Simulation summary

[DFT-LDA] Ge5SSe2Te2 (space group Cm), -4.5% isotropic strain within the (001) plane: energy relative to the unstrained cell = 19.46 meV/atom, mean in-plane stress, positive in tension = -2.906 GPa
[r²SCAN] BaPbZr2O6 (space group Pmm2), +2% biaxial strain in the (001) plane: energy relative to the unstrained cell = 9.737 meV/atom, mean in-plane stress, positive in tension = 5.433 GPa
[PET-OMAD-S (machine-learned potential)] Ti2SSe3, atomically thin sheet, +1.5% in-plane uniaxial strain perpendicular to the shortest lattice vector, other dimensions fixed: energy relative to the unstrained cell = 1.411 meV/atom, uniaxial stress, positive in tension = 0.876 N/m
[GGA-PBEsol] SnPt2S2Te3Se, sheet, +1.2% uniaxial strain along a shortest lattice vector: energy relative to the unstrained cell = 1.073 meV/atom, uniaxial stress, positive in tension = 0.754 N/m
[PET-MAD-S 1.6 (machine-learned potential)] filled skutterudite Ru4LaP12, under uniaxial strain of -1% in the [001] direction: energy relative to the unstrained cell = 1.232 meV/atom, uniaxial stress, positive in tension = -2.570 GPa
[PET-MAD-S 1.6 (machine-learned potential)] SiGe (space group R3m), (0001)-plane biaxial strain: +1%, cell clamped out of plane: energy relative to the unstrained cell = 2.535 meV/atom, mean in-plane stress, positive in tension = 1.863 GPa
[MACE-MPA-0 (machine-learned potential)] CoRu5Mo2 (space group Amm2), +1% isotropic strain within the (010) plane: energy relative to the unstrained cell = 4.801 meV/atom, mean in-plane stress, positive in tension = 5.412 GPa
[r²SCAN] YMg4Ca (space group P-6m2), +1.6% isotropic strain within the (0001) plane (remark: doubtful: it includes the strain energy of another functional's geometry): energy relative to the unstrained cell = 0.576 meV/atom
[PET-MAD-S 1.6 (machine-learned potential)] Pb3Sn2S2Se3 (space group R-3m), +1% biaxial strain in the (10-10) plane: energy relative to the unstrained cell = 1.313 meV/atom, mean in-plane stress, positive in tension = 0.732 GPa
[GGA-PBEsol] InGa2AlSe6 (space group R3), -3% uniaxial strain along [0001]: energy relative to the unstrained cell = 6.010 meV/atom, uniaxial stress, positive in tension = -2.813 GPa
[GGA-PBE] CuGaSSe (space group Cc), -0.75% biaxial strain in the (001) plane: energy relative to the unstrained cell = 0.631 meV/atom, mean in-plane stress, positive in tension = -0.653 GPa
[CHGNet 0.3.0 (machine-learned potential)] carbon, atomically thin sheet, biaxial in-plane strain ε = +1%: energy relative to the unstrained cell = 4.858 meV/atom, mean in-plane stress, positive in tension = 3.414 N/m
[PET-OMat-S (machine-learned potential)] ruthenium metal, (0001)-plane biaxial strain: +1%, cell clamped out of plane: energy relative to the unstrained cell = 6.041 meV/atom, mean in-plane stress, positive in tension = 6.800 GPa
[SevenNet-0 (machine-learned potential)] GeSi2 (space group C2/m), -1.5% isotropic strain within the (001) plane: energy relative to the unstrained cell = 4.399 meV/atom, mean in-plane stress, positive in tension = -2.223 GPa
[rev-vdW-DF2] alpha-lead monoxide, -0.5% isotropic strain within the (001) plane: energy relative to the unstrained cell = 0.370 meV/atom, mean in-plane stress, positive in tension = -0.532 GPa
[r2SCAN+D3(BJ)] W2SSe2Te (space group Cm), [001], [010] shear strain component = +3.6%: energy relative to the unstrained cell = 6.588 meV/atom, shear stress = 2.756 GPa
[MACE-MPA-0 (machine-learned potential)] cadmium(II) chloride, atomically thin sheet, biaxial in-plane strain ε = -1%: energy relative to the unstrained cell = 1.000 meV/atom, mean in-plane stress, positive in tension = -0.359 N/m
[DFT-LDA] GeSe, sheet, -1% biaxial strain in its plane: energy relative to the unstrained cell = 1.949 meV/atom, mean in-plane stress, positive in tension = -0.829 N/m
[WC] lanthanum copper oxysulfide (space group P4/nmm), under uniaxial strain of +1.5% in the [110] direction: energy relative to the unstrained cell = 1.393 meV/atom, uniaxial stress, positive in tension = 1.858 GPa
[DFT-LDA] LaYO3 (space group Cm), -1% biaxial strain in the (001) plane: energy relative to the unstrained cell = 2.581 meV/atom, mean in-plane stress, positive in tension = -2.656 GPa
[WC] Mg3CdO4 (space group Pm-3m), +2% biaxial strain in the (110) plane: energy relative to the unstrained cell = 8.193 meV/atom, mean in-plane stress, positive in tension = 5.918 GPa
[rigid-ion Morse (force field)] cuprite (dicopper oxide), under uniaxial strain of +3% in the [111] direction: energy relative to the unstrained cell = 1.883 meV/atom, uniaxial stress, positive in tension = 1.536 GPa
[AM05] strontium hydride fluoride (space group F-43m), -0.75% isotropic strain within the (001) plane: energy relative to the unstrained cell = 0.661 meV/atom, mean in-plane stress, positive in tension = -0.809 GPa
[DFT-LDA] stishovite (silicon dioxide) (space group P4_2/mnm), under uniaxial strain of -2.4% in the [110] direction: energy relative to the unstrained cell = 9.091 meV/atom, uniaxial stress, positive in tension = -16.36 GPa
[GGA-PBE] InAlO3 (space group R3c), +1% biaxial strain in the (10-10) plane: energy relative to the unstrained cell = 1.739 meV/atom, mean in-plane stress, positive in tension = 2.925 GPa
[PET-MAD-S 1.6+D3(BJ) (machine-learned potential)] cinnabar-type mercuric selenide (space group P3_221), +1.5% isotropic strain within the (0001) plane: energy relative to the unstrained cell = 1.233 meV/atom, mean in-plane stress, positive in tension = 0.472 GPa
[SevenNet-l3i5+D3(BJ) (machine-learned potential)] TiZr6GeO16 (space group C2), -2.4% isotropic strain within the (001) plane: energy relative to the unstrained cell = 6.819 meV/atom, mean in-plane stress, positive in tension = -4.728 GPa
[rVV10] Si2GeSn (space group R3m), under uniaxial strain of +2.4% in the [1-100] direction: energy relative to the unstrained cell = 4.208 meV/atom, uniaxial stress, positive in tension = 2.208 GPa
[DFT-LDA] Ba2TiSnO6 (space group P4/mmm), -0.5% biaxial strain in the (001) plane: energy relative to the unstrained cell = 0.752 meV/atom, mean in-plane stress, positive in tension = -1.866 GPa
[SevenNet-l3i5 (machine-learned potential)] SiZrO4 (space group I-4m2), -1.2% biaxial strain in the (001) plane: energy relative to the unstrained cell = 2.735 meV/atom, mean in-plane stress, positive in tension = -3.107 GPa
[GGA-PBEsol] Al3P2As (space group P3m1), +1.5% biaxial strain in the (10-10) plane: energy relative to the unstrained cell = 4.571 meV/atom, mean in-plane stress, positive in tension = 2.314 GPa
[SevenNet-0 (machine-learned potential)] Al4HfZrC5 (space group R3m), +2% biaxial strain in the (0001) plane: energy relative to the unstrained cell = 12.36 meV/atom, mean in-plane stress, positive in tension = 7.891 GPa